## orthorhombic WB, (001) surface, t_film = 9.3 Å
r²SCAN results
work function: 4.5 eV